Computed values

| crystal | space group | system | theory | remark | result | measured |
|---|---|---|---|---|---|---|
| Hf2Zr3TiN6 | P3m1 | -3.6% biaxial strain in the (0001) plane, other dimensions held | PBEsol | - | electronic DOS in a window of about ±0.4 eV centered on the Fermi energy 0.308 states/eV per atom; ΔE vs. the undeformed cell 63.47 meV/atom; mean biaxial stress (tension positive) -27.05 GPa | - |
| orthorhombic chromium diantimonide (CrSb2) | Fdd2 | (010)-plane biaxial strain: +1.5% | PBE | - | electronic DOS in a window of about ±0.4 eV centered on the Fermi energy 0.328 states/eV per atom; maximum site-projected spin moment 2.689 μ_B; ΔE vs. the undeformed cell 4.660 meV/atom; mean biaxial stress (tension positive) 2.132 GPa | unstrained CrSb2 (phase not stated): ordered moment = 1.94 μB (for Cr, 4 K, neutron diffraction) |
| rhombohedral InBP2 | R3 | - | LDA | - | electronic DOS in a window of about ±0.4 eV centered on the Fermi energy 0.167 states/eV per atom | - |
| PtCu2 | Pnnm | on the lattice of PtGe2 | PBEsol | - | electronic DOS in a window of about ±0.4 eV centered on the Fermi energy 0.688 states/eV per atom | - |
| cubic CoNi3Si8 | Pm-3m | (111)-plane biaxial strain: -1.5% | PBE | doubtful | electronic DOS in a window of about ±0.4 eV centered on the Fermi energy 0.182 states/eV per atom | - |
| monoclinic HfZr6TiN8 | P2/m | uniaxial strain ε = -1.5% along [010] | r2SCAN | - | electronic DOS in a window of about ±0.4 eV centered on the Fermi energy 0.323 states/eV per atom; ΔE vs. the undeformed cell 3.227 meV/atom; uniaxial stress σ (positive in tension) -5.853 GPa | - |
| monoclinic Nb5O12 | C2 | (100)-plane biaxial strain: +1.6% | PBE | doubtful: the average over energy may be far from the value at the Fermi level itself, and can even change the other way | electronic DOS in a window of about ±0.4 eV centered on the Fermi energy 0.265 states/eV per atom | - |
| cubic Pt2Co21B6 | Fm-3m | - | PBE | - | electronic DOS in a window of about ±0.4 eV centered on the Fermi energy 1.150 states/eV per atom; spin polarization near the Fermi level -54.15 %; maximum site-projected spin moment 1.682 μ_B | - |
| monoclinic W6C5 | C2/m | uniaxial strain ε = +1.5% along [100] | rSCAN | - | electronic DOS in a window of about ±0.4 eV centered on the Fermi energy 0.326 states/eV per atom | - |
| monoclinic Ti4W3IrSi8 | Pm | uniaxial strain ε = +3% along [010] | PBE | - | electronic DOS in a window of about ±0.4 eV centered on the Fermi energy 0.590 states/eV per atom | - |
| hexagonal NbW3Se8 | P-6m2 | (0001)-plane biaxial strain: +3% | rVV10 | - | electronic DOS in a window of about ±0.4 eV centered on the Fermi energy 0.245 states/eV per atom; ΔE vs. the undeformed cell 22.80 meV/atom; mean biaxial stress (tension positive) 5.343 GPa | - |
| orthorhombic Ti6AlInC2 | Pmma | (100)-plane biaxial strain: +3% | PBEsol | - | electronic DOS in a window of about ±0.4 eV centered on the Fermi energy 0.729 states/eV per atom; ΔE vs. the undeformed cell 23.74 meV/atom; mean biaxial stress (tension positive) 9.051 GPa | - |